1. tetragonal Ni3Co2Cu3 (space group P-4m2): PBEsol magnetic moment 0.62 μB per atom
2. cubic GaMn3 (space group Fm-3m), under biaxial strain of +1% in the (001) plane, other dimensions fixed: PBE (remark: not the ground state) magnetic moment 0.99 μB per atom; vs measured: GaMn3 (cubic D0_3, Fm-3m): saturation moment per atom 0.133 μB (film, 300 K, on V-buffered MgO, possible atomic disorder)